Compound & Symmetry & System & Method & Remark & Result \\
\hline
Zn2AuInO4 & R-3m, rhombohedral & - & HSE06 & - & computed least direct gap 2.28 eV; computed band gap with spin-orbit coupling 1.05 eV \\
CoMo3Te4 & P-1, triclinic & - & r2SCAN+rVV10 & - & computed band gap 0.12 eV \\
Zr3Nb2Sn2Ge & Ima2 & - & the RPA on formation and cohesion (on r2SCAN's orbitals) & - & cohesive energy by the RPA 5.88 eV per atom \\
Ru7B3 & P6_3mc, hexagonal & - & the RPA on formation and cohesion (on r2SCAN's orbitals) & - & cohesive energy by the RPA 6.40 eV per atom; formation energy by the RPA -0.11 eV per atom \\
Mn22RuB6 & Cm & (10-1) surface & r²SCAN & - & surface energy 2.21 J/m2 \\
Cu3GaO6 & C2/m, monoclinic & - & r²SCAN & - & density 5.86 g/cm³; energy above competing phases 77 meV/atom; cohesive energy 4.07 eV/atom; states at Fermi level 0.06 per eV per atom \\
OsNbO4 & Pnc2, orthorhombic & - & r²SCAN & - & volume 10.9 Å³/atom \\
Mn2CoGa & Imm2, orthorhombic & - & r²SCAN & - & formation energy -0.23 eV/atom \\
AlPSe2S2 & P222, orthorhombic & - & r2SCAN+rVV10 & - & magnetic moment 0.00 μB/atom \\
BaMnIrO6 & P-31c & - & r²SCAN & - & density 6.16 g/cm³; cohesive energy 5.06 eV/atom \\
Y3Ni6N & Pm-3m, cubic & - & r²SCAN & - & volume 16.0 Å³/atom \\
Cs2KMg3P3 & P4/nmm, tetragonal & - & diffusion Monte Carlo on cohesion (with LDA's fixed nodes) & - & cohesive energy by diffusion Monte Carlo 2.76 eV per atom \\
InTi2Se4(311) surface & Fd-3m, cubic & - & r²SCAN & - & surface energy 0.41 J/m2 \\
LaVP2 & Pnma, orthorhombic & - & r2SCAN+rVV10 & - & formation energy -1.20 eV/atom \\
MgW2O6 & Pbcn, orthorhombic & - & r2SCAN+U & the magnetic order is undecided & magnetic moment 0.22 μB/atom \\
Ba4CaScRuMoO12 & Pmmn, orthorhombic & - & r2SCAN+U+rVV10 & - & shear modulus 85 GPa; Young's modulus 213 GPa \\